LAK gives Nb1 Re1 Si1 (Ima2, orthorhombic) (r2SCAN structure, axes c < a < b) a ρ₀λ product along a (constant mean free path approximation) of 37.2 ×10⁻¹⁶ Ω m², a (ρ₀λ)_b, constant mean free path of 38.4 ×10⁻¹⁶ Ω m², a ρ₀λ product along c (constant mean free path approximation) of 49.0 ×10⁻¹⁶ Ω m² and a ratio λ/⟨σ⟩ of mean free path to direction-averaged conductivity (constant λ) of 40.9 ×10⁻¹⁶ Ω m². PBE0-D3(BJ)/SMD//B3LYP-D4 with 12 explicit outer waters gives aqueous complex formation ([Cu(H2O)6]^2+ + C5H7NO4^2- = [Cu(C5H7NO4)(H2O)3] + 3 H2O) (ligand, in any protonation state: L-glutamate) (remark: the same calculation in ωB97M-V/SMD missed its lab check; the method's mean absolute error on like measurements is 2.2 log units) a decadic logarithm of the complexation constant at 25 °C of 12.2. PBE0-D3(BJ)//ωB97X-D3(BJ) gives the gas-phase dissociative ionization e⁻ + RuH2(PF3)3 → RuH(PF3)3⁺ + H + 2 e⁻ (remark: not checked against measurements) a thermochemical threshold at 0 K of 10.24 eV. ωB97M-V//ωB97X-D3(BJ) (ωB97X-V for some structures) gives the gas-phase ligand exchange MoOF4 + AlH(CH3)2 → MoH(O)F3 + Al(CH3)2F a transmission coefficient κ (Eckart tunneling, highest TS, 100 °C) of 1, a transmission coefficient κ (Eckart tunneling, highest TS, 200 °C) of 1, a transmission coefficient κ (Eckart tunneling, highest TS, 300 °C) of 1 and a transmission coefficient κ (Eckart tunneling, highest TS, 400 °C) of 1. HSE06 (relaxed in HSE06) + transition-state theory with r2SCAN prefactors predicts that O vacancy in amorphous In–Ga–Zn–O with a cation ratio In:Ga:Zn of 3:2:1 (174-atom sample no. 2) (remark: a learned potential made the glass; not checked against measurements; the highest saddle's energy is only estimated; corrected for the glass's own relaxation) has a log10 of the effective defect diffusivity in cm²/s at 100 °C, Fermi level at the conduction band minimum, including trapping at charge 0 of -21.6, a log10 of the effective defect diffusivity in cm²/s at 200 °C, Fermi level at the conduction band minimum, including trapping at charge 0 of -17.0, a log10 of the effective defect diffusivity in cm²/s at 300 °C, Fermi level at the conduction band minimum, including trapping at charge 0 of -14.0 and a log10 of the effective defect diffusivity in cm²/s at 400 °C, Fermi level at the conduction band minimum, including trapping at charge 0 of -11.9. r2SCAN on r2SCAN+rVV10 geometries predicts that a C atom (in C4H10AlO; bonded to 3 H and C; one of 2 alike) of reacted AlMe2(OiPr) (split into C4H10AlO (on O) and CH3 (on Si)) on OH-terminated amorphous SiO2 (4.1 OH nm⁻²) (coverage 0.69 per nm²) (remark: one small patch, and a learned potential made the glass; the surface is metastable, as it has a lower form; other products may be lower) has an atoms-in-molecules (AIM) charge on C in the ground state of 0.01 e, a final-state Bader charge of C, including the core-hole charge of -1.12 e, a Bader electron gain ΔN of the adsorbate in response to core ionization (overestimates the transferred charge) of 0.09 and an initial-state ΔBE(C 1s) range across like atoms (max − min) of 0.13 eV. optB88-vdW//r2SCAN+rVV10 predicts that butanethiol adsorbed on clean Cu(100) surface (1.01 nm² cell) (remark: not checked against measurements) has an energy change on adsorption of the intact molecule (negative if bound) of -1.08 eV. ωB97M(2)//PBE0-D3(BJ) predicts that the gas-phase reaction NiCp2 → NiCp + Cp (remark: not checked against measurements) has a bond strength as the dissociation enthalpy at T = 298 K of 365.4 kJ mol⁻¹. optB86b-vdW on r2SCAN geometries gives a Cu dopant on a Nb site in NbB2 (niobium diboride) (P6/mmm, hexagonal) (remark: not checked against measurements) a solution energy of Cu relative to bulk Cu and bulk Nb of 2.72 eV. r2SCAN+rVV10 gives a C atom (bonded to 3 H and C; one of 2 alike) of intact adsorbed acetylacetone (enol) on amorphous Al2O3 bearing 7.2 fluorine atoms per square nanometer (coverage 0.90 per nm²) (remark: one small patch, and a learned potential made the glass; the surface is metastable, as it has a lower form) a smallest bond length d(C–H) of 1.09 Å, a longest C–H bond length of 1.10 Å, a C-C bond distance of 1.49 Å and a perpendicular height above the outermost heavy atom of the adsorbate-free substrate of 1.2 Å. r²SCAN predicts that an O atom (bonded to 2 Ga and 1 Zn; 2.58 Å from the defect) at an O vacancy holding one H (charge +1; as H on metal; the missing O was bonded to 3 Ga; nearest metals Ga at 1.8 Å, Ga at 2.2 Å, Ga at 2.4 Å, Ga at 3.3 Å and Ga at 3.5 Å) in gallium zinc oxide (amorphous, 5 Ga per 1 Zn) (remark: such values missed their lab check; a learned potential made the glass) has a NQCC C_Q for ¹⁷O of 4.35 MHz and a quadrupolar asymmetry parameter ηQ of 0.78. RPBE predicts that a Ge dangling bond (back-bonds to two Ge and one Si) near the interface of SiO2 on strain-relaxed Si0.25Ge0.75(001) (0.5 Å into the Si0.25Ge0.75 from interface 2, total charge 0, reaction: Ge• + H2 → Ge-H + H) (remark: one path at one site in one model; the released atom ends up bonded, not free; the reactants have a lower arrangement; the same calculation in HSE06 missed its lab check) has a ΔEIS vs. DB⁰ + H2(g) of 0.95 eV. RPBE-D3(0) on r2SCAN+rVV10 geometries gives atomic nitrogen (one atom) on free-standing single-layer graphene with one V_C defect (remark: barely checked against measurements) a binding energy Eb at the lowest-energy site (with respect to the isolated atom, positive for binding) of 11.49 eV, an energy relative to ½ N2 (at its deepest site) of -6.46 eV and an energy relative to an adatom on the pristine sheet (at its deepest site) of -10.84 eV. LAK on r2SCAN geometries predicts that an O atom (bonded to 4 In; 3.73 Å from the defect) at an O vacancy holding one H (charge +1; as H on metal; the missing O was bonded to 1 Ga and 2 Zn; nearest metals Ga at 1.9 Å, Zn at 2.0 Å, Zn at 2.3 Å, In at 3.0 Å and Ga at 3.4 Å) in a-In–Ga–Zn–O with cation ratio In:Ga:Zn = 5:1:3 (remark: such values missed their lab check; a learned potential made the glass) has a NQCC C_Q for ¹⁷O of -1.47 MHz. PBEsol predicts that the Si-terminated fluorite CoSi2(111) / 7 atomic planes of N-terminated rock-salt TaN(111) / Si-terminated fluorite CoSi2(111) junction (listed from the bottom up, matched at 9:13:9 surface cells, strained by up to 0.4%, each crystal's close-packed rows turned from the last one's by 14° then 14°, the two leads aligned) (remark: the same calculation in r2SCAN missed its lab check; an idealized interface) has a Wad between TaN and the overlying CoSi2 of 1.24 J/m2. LAK on r2SCAN geometries gives an O atom (bonded to 1 Ga and 2 Zn at 1.83 to 1.93 Å) in amorphous Ga-Zn oxide (Ga:Zn = 1:1) (defect-free, quenched sample 2) (remark: such values missed their lab check; a learned potential made the glass) a NQCC C_Q for ¹⁷O of 4.64 MHz. r²SCAN predicts that F_O in amorphous In-Zn oxide (In:Zn = 1:2) (charge -1, as a fluoride ion, with two electrons trapped near it, with F bonded to Zn at 1.96 Å, Zn at 2.04 Å, Zn at 2.09 Å) (remark: a learned potential made the glass; in a larger cell the conduction band may take its electrons) has an ω_max of the defect (harmonic, host fixed) of 411 1/cm and an AIM charge q(F) of that atom of -0.79 e. transition-state theory on RPBE//r2SCAN+rVV10 predicts that the etch step Cl2(g) → Cl (on 1 Hf and 1 O) + Cl (on 1 Hf) (Cl2 breaking its Cl-Cl bond) on clean surface of amorphous HfO2 (1.19 nm² cell) (remark: not checked against measurements; one patch of a glass that a learned potential made) has a log10 k (k in s⁻¹) at 25 °C, starting from the adsorbed state of 8.3. optB86b-vdW on r2SCAN geometries predicts that Al diffusion via vacancies in NbN (niobium nitride) (P-6m2, hexagonal) (on N's site, paired with a vacancy of N) (remark: not checked against measurements; an upper bound; activation energies built on it missed their lab check) has an in-plane migration barrier, (001) plane of 3.15 eV, an upper bound on the migration barrier for three-dimensional diffusion of 5.24 eV and a highest saddle-point energy for solute jumps, relative to the most stable solute–vacancy pair of 0.84 eV. BEEF-vdW on rescaled rev-vdW-DF2 geometries gives substitutional As at the Al site 2.2 Å below the Al/Rh-terminated RhAl(110) surface (remark: the same calculation in rev-vdW-DF2 missed its lab check on pure metals) an energy change on replacing one aluminum atom with arsenic drawn from gaseous AsH3 less 3/2 H2, the removed atom going to solid aluminum of 1.40 eV and a segregation energy E_seg with respect to the same type of site at a depth of 4.3 Å (negative if this site is favoured) of -0.52 eV. r2SCAN+rVV10 predicts that a free-standing (112) slab of tetragonal (P42/nmc) Hf0.5Zr0.5O2 with 8 cation layers (indexed on a 3.6 × 3.6 × 5.2 Å cell, Hf and Zr in alternate planes, 2×1 cell, bare) (remark: not checked against measurements) has an E_rel of the parent crystal (reference: bulk monoclinic P21/c) of 94.9 meV per cation. B2GP-PLYP-D3(BJ)//ωB97X-D3(BJ) gives the gas-phase dissociative electron attachment e⁻ + GaH2Ph → GaH2 + Ph⁻ (remark: not checked against measurements) a thermochemical threshold at 0 K of 2.75 eV. scalar-relativistic r2SCAN gives an isolated neutral Sc–Os atom pair (lowest electronic state found, spin-unrestricted) an expectation value of the total spin-squared operator S² at r = 0.7 Å of 0.75, an expectation value of the total spin-squared operator S² at r = 0.8 Å of 0.75, an expectation value of the total spin-squared operator S² at r = 0.9 Å of 0.75, an expectation value of the total spin-squared operator S² at r = 1 Å of 0.75, an expectation value of the total spin-squared operator S² at r = 1.1 Å of 0.75 and an expectation value of the total spin-squared operator S² at r = 1.2 Å of 0.76. r²SCAN predicts that C_Si at the (111) extrinsic stacking fault in SiC (silicon carbide) (F-43m, cubic) (charge 0) (remark: not checked against measurements) has a ΔE_seg (site adjacent to the fault plane, nearest position, negative = segregation favored) of -0.007 eV, a segregation energy at the lowest-energy site near the fault (negative = bound) of -0.018 eV and a Δγ per 1% of sites (dilute random solution estimate) of -0.9 mJ/m².